Computed values

Crystal & Space group & System & Theory & Result \\
\hline
diamond (C) & - & Be$_{\mathrm{C}}$ defect, charge 0, spin 1, about Cs symmetry, nucleus: C with 4 C at 1.50 to 1.55 Å, 1.5 Å from the atom with the most spin, mean of 2 alike, the higher in isotropic coupling's size of 2 such & PBEsol on HSE06 geometries & ¹³C isotropic hyperfine parameter a$_{iso}$ -3.02 MHz; dipolar part of the ¹³C hyperfine interaction, (A∥ − A$_{iso}$)/2 1.27 MHz; net spin within the atom's Voronoi cell 0.015 electrons \\
4H-SiC & P63mc & C on Si's site next to interstitial C, 4H polytype, charge -1, spin 1/2, on the quasi-cubic site of Si, about Cs symmetry, nucleus: C with 3 C at 1.43 to 1.58 Å, part of the defect, 1.43 Å from the atom with the most spin & DFT-HSE06 & ¹³C isotropic hyperfine parameter a$_{iso}$ -19.2 MHz; dipolar part of the ¹³C hyperfine interaction, (A∥ − A$_{iso}$)/2 -1.05 MHz; net spin within the atom's Voronoi cell -0.007 electrons; N$_s$↑ − N$_s$↓ in the atom's PAW sphere -0.003 electrons; net p-electron spin within the atom's projector augmented-wave sphere -0.014 electrons \\